Calculated properties

With DFT-HSE06, we obtain for a (001)-oriented surface of monoclinic AuKI4 (space group P21/c, monoclinic) (film 13.5 angstroms in thickness) a calculated bandgap energy of 1.31 eV.
Calculations on the neutral Ni vacancy (next to 7 Cu, 1 Ni and 4 Pt) in orthorhombic Cu9Ni3Pt4 (space group Amm2, orthorhombic) (32-atom supercell, referenced to the pure elements) with PET-OMat-S (machine-learned potential) yield an energy of formation of 1.01 eV.
Calculations on tetragonal AgLuTe2 (space group P-421m, tetragonal) with optPBE-vdW (remark: doubtful: it includes the strain energy of another functional's geometry) yield a formation energy of -0.85 eV/atom.
With DFT-r2SCAN, we obtain for a S atom occupying an O lattice site in orthorhombic PdRb2N2O4Cl2 (space group Cmce, orthorhombic) (1 out of 16) a substitution energy of 1.85 eV.
With DFT-HSE06, we obtain for a Zn atom occupying a Mg lattice site (13-fold site) in monoclinic InCuMg4 (space group C2/c, monoclinic) (1 out of 16) a substitution energy of 0.33 eV.
With DFT-PBEsol, we obtain for famatinite-type GaIn3As4 (space group I-42m, tetragonal) a calculated gap between the highest occupied and lowest unoccupied levels of 0.000 eV.
Calculations on a Zr atom occupying a Sc lattice site (8-fold site) in trigonal GaZn2Sc3 (space group P-3m1, trigonal) (1 out of 18) with DFT-r2SCAN yield a lattice parameter a of 4.711 angstrom, a c-axis lattice parameter of 5.772 angstrom, an avg. dopant–NN distance (8 neighbors) of 2.883 angstrom and an atomic volume change ΔΩ/Ω0 of -0.078 %.
With DFT-PBEsol, we obtain for trigonal GaNiTlF6 (space group P312, trigonal) a K0 of 43 GPa.
Calculations on trigonal CuPd2Mg6 (space group P-3m1, trigonal) with optB86b-vdW yield an electronic DOS in a window of about ±0.4 eV centered on the Fermi energy of 0.335 states/eV per atom.
Calculations on Ir substituting for Nb in La3NbO7 (space group Cmcm) (1 in 4) with r2SCAN+D3(BJ) (remark: doubtful: it includes the strain energy of another functional's geometry) yield a substitution energy of 8.04 eV.
Calculations on the neutral Ir vacancy (next to 4 Cu and 8 Ir) in monoclinic CuIr3 (space group C2/m, monoclinic) (36-atom simulation cell, Ir-rich chemical potentials) with DFT-r2SCAN yield an energy of formation of 1.84 eV.
Calculations on a (110)-oriented surface of tetragonal PbSr3Te4 (space group P4/mmm, tetragonal) (film 16.4 angstroms in thickness) with DFT-HSE06 yield a calculated bandgap energy of 1.96 eV.